DFT results

formula & system & theory & remark & Ir 4f7/2 core-level binding energy (CLBE, Fermi-level reference, aligned to one measured peak) [eV] & XPS chemical shift of Ir 4f7/2 from the substrate component [eV] \\
\hline
pristine iridium (111) substrate & surface Ir atom (bonded to 9 Ir, and to N of the adsorbate; 0.1 Å above the adsorbate-free surface's top heavy atom) beside intact adsorbed HNEtMe, 0.98 nm⁻² coverage & RPBE ΔSCF on r²SCAN+rVV10 geometries & its lab check passed, but had no case like this & 60.66 & -0.15 \\